Simulation summary

According to r2SCAN+rVV10, the (100) face of CuH2S4 (No. 12) has an E_surf of 0.2 J/m^2.
According to r²SCAN, the (0001) surface of Mg2Ti2N (P-3m1) has an E_surf of 0.8 J/m^2.
According to r2SCAN+rVV10, the (01-12) surface of RbY2BiTe2 (P-3m1) has an E_surf of 0.5 J/m^2.
According to r²SCAN, the (112) face of Li6WN4 (No. 137) has an E_surf of 1.1 J/m^2.
At the r²SCAN level, the (0001) face of LaRuInH2 (No. 194) shows an E_surf of 1.0 J/m^2.
At the r2SCAN+rVV10 level, the (100) surface of Rb2HgI2Cl2 (P21/m) shows an E_surf of 0.2 J/m^2.
According to r²SCAN, the (112) face of BaRhPdInSn (No. 129) has an E_surf of 0.8 J/m^2.
At the r²SCAN level, the (001) face of Pb15PtS32 (No. 79) shows an E_surf of 0.3 J/m^2.